First-principles data

With r2SCAN on HSE06 geometries, we obtain for Ag on Zn's site next to S on O's site in wurtzite ZnO (P63mc) (charge 0, spin 1/2, about C3v symmetry, nucleus: Zn with 4 O at 1.95 to 2.01 Å, 2.95 Å from the atom with the most spin, mean of 3 alike) (remark: the isotropic part lacks core polarization) an isotropic hyperfine coupling constant of ⁶⁷Zn of -3.98 MHz and a ⁶⁷Zn dipolar hyperfine coupling T (A∥ = a$_{iso}$ + 2T) of 0.41 MHz.